First-principles data

bare Al(111) surface, reaction CoCp(CO)2 → Co(C5H5)(CO)* + CO* (dissociative adsorption), slab model with a 1.10 nm² lateral cell
functional: transition-state theory on RPBE//r2SCAN+rVV10
remark: r2SCAN+rVV10 missed its lab check on barriers; a higher saddle may lie on the way
log10(rate/s⁻¹) per free site from the gas at 1 Torr, 300 °C: -7.9
log10(rate/s⁻¹) per free site from the gas at 1 Torr, 400 °C: -6.6
log10(k/s⁻¹) from the adsorbed state at 100 °C: 0.2

amorphous phase of InGaZnO4, reaction Ga-O + HBr → Ga-Br + H-O of one molecule with one Ga-O bond, single site chosen for a low-energy product: bond length 1.91 Å, Ga under attack bound to 5 O, departing O bound to 3 Ga with angles of 125° and 131° to that bond
functional: r2SCAN+rVV10
remark: a learned potential made the glass
theoretical Γ-point band gap of the cell before the molecule is introduced: 1.49 eV